Computed values

Crystal; Symmetry; Method; Theoretical energy band gap [eV]
Al2 Be1 Mg1 N6 Si2; P2_1, #4; r2SCAN; 5.10
In1 Te4 Th5; P2/m, #10; HSE06; 0.00
Ge2 Pt1 Se6; C2/m, #12; r2SCAN+D4; 0.78
La4 Na1 Pd15; P4/mmm, #123; r2SCAN; 0.00
In24 O1 Ra28 Se19; Cm, #8; r2SCAN+rVV10; 0.00
Ba1 Ir2 S4; P2_1/m, #11; evGW0; 2.11
Ba22 O39 Rb2 Si8; P2/m, #10; HSE06; 4.00
CsTaW6S14; P-6; r2SCAN+rVV10; 1.88
Cd1 Hg3 S4; I-42m, #121; r2SCAN+rVV10; 0.19
ScCuSb; P63mc; PBEsol; 0.00
As1 Sb1 Se3; Pnma, #62; HSE06+D3; 0.86
lanthanum oxide chloride; R-3m, #166; HSE06; 5.50
Cu15 Ga15 Sr1 Te32 Zn1; P1, #1; HSEsol; 1.37
Cs4PtSn9; P4/nmm; r2SCAN+rVV10; 1.15
Al1 Ba1 La1 O6 Ti1; P4/nmm, #129; HSE06; 4.40
Ag1 Ba1 Ca1 I1 O6; Pc, #7; HSE06; 2.71